Simulation summary

Formula	Symmetry	Case	Functional	Remark	Result
A15 Mo3Sn	-	-	PET-MAD-S 1.6 (machine-learned potential)	-	volume per atom 16.5 Å3/atom
Rh5Ni	P4/mmm	-	PBEsol	-	average DOS within approximately ±0.2 eV of the Fermi level 1.452 states/eV per atom; modulus of rigidity (Hill average) 157.4 GPa; isotropic Young's modulus in the Voigt–Reuss–Hill (VRH) scheme 398.6 GPa; C11 512.1 GPa; C12 139.5 GPa; C13 211.5 GPa
Au2SnS3	Cc	-	evGW@r2SCAN	-	calculated lowest direct band-gap energy E_dir 1.361 eV
trigonal VTi2SiC4	P3m1	-	HSE06	-	volume per atom 11.8 Å3/atom
Ca2HfVN4	P2/m	-	PBEsol	-	wavenumber of the lowest-lying optical phonon at the Brillouin zone centre (negative if imaginary) -91.56 cm-1
trigonal TiCo2P2	P-3m1	-	HSE06	-	formation energy -0.66 eV per atom
trigonal InGa2Al3Sb6	P3m1	-1% biaxial strain in the (11-20) plane	LDA	-	volume per atom 28.6 Å3/atom
tetragonal RbK2TaSe4	I-42m	-	r2SCAN+D3(BJ)-ATM	-	electron effective mass 1.04 m_e
tetragonal TiNb2Cr	P4/mmm	-	rSCAN	-	average DOS within approximately ±0.2 eV of the Fermi level 1.365 states/eV per atom; mean Fermi velocity ⟨v_F⟩ 3.541 10⁵ m/s
monoclinic TaNb5C3	Cm	-	r2SCAN	-	formation energy -0.62 eV per atom
Mo5Ru3	P4/mmm	-	HSE06	doubtful: it includes the strain energy of another functional's geometry	formation energy 0.25 eV per atom
Ti3MnFe2	P4/mmm	-	PET-OMat-S (machine-learned potential)	without LO-TO splitting	ω_max(Γ) 357 cm-1